DFT results

[HSE06 (relaxed in HSE06)] V_O in low-density a-InGaZnO4 (4.75 g/cm³), Δμ = 0 relative to ½O2, EF = CBM, sample 7 with 168 atoms (remark: a learned potential made the glass; not checked against measurements): sum of the lowest formation energy and the long-range migration barrier, charge +2 = 4.38 eV